DFT results

Calculations on the gas-phase reaction ScCp2(vinyl) → ScCp2 + vinyl with a collision-limit estimate on CCSD(T)//PBE0-D3(BJ) (remark: not checked against measurements) yield a log10 of an upper bound on the high-pressure rate constant in s⁻¹ (200 °C) of -15.1, a log10 of an upper bound on the high-pressure rate constant in s⁻¹ (300 °C) of -9.1 and a log10 of an upper bound on the high-pressure rate constant in s⁻¹ (400 °C) of -4.9.